Simulation summary

Task: estimate the RPBE//rev-vdW-DF2 result for Al(CH₃)₂Br on Mo(321) (remark: the same calculation in rev-vdW-DF2 missed its lab check on binding energies; some starts fell apart, so it may be short-lived).
Answer: Gibbs adsorption energy within the harmonic approximation at 200 °C and 10 Pa -0.11 eV, Gibbs adsorption energy within the harmonic approximation at 300 °C and 10 Pa 0.18 eV and Gibbs adsorption energy within the harmonic approximation at 400 °C and 10 Pa 0.48 eV